Simulation summary

tetragonal Ni2NpGe2(100) slab in #139, 6.0 Å film by DFT (PBEsol) (remark: not the ground state; doubtful) => magnetic moment 0.82 μB per atom
Fe3Al in P63/mmc by r2SCAN meta-GGA => magnetic moment 1.83 μB per atom; vs experiment: Fe3Al (Fm-3m): saturation moment per atom = 1.3 μB
tetragonal Ni4Co3Mo(100) slab in #139, 8.7 Å film by HISS => magnetic moment 1.32 μB per atom
double perovskite WNiCa2O6 by r2SCAN+rVV10 => magnetic moment 0.20 μB per atom
CaBe2Ge2-type Co2ThP2 by DFT (PBEsol) => magnetic moment 0.11 μB per atom
cubic RhFe2Ti(110) slab in #216, 4.2 Å film by r2SCAN meta-GGA (remark: doubtful) => magnetic moment 1.17 μB per atom
Ru2CoNi2Al5 in P4/mmm by DFT (PBEsol) => magnetic moment 0.04 μB per atom
orthorhombic CrInS3 in #36 by PBEsol+SOC => magnetic moment 0.60 μB per atom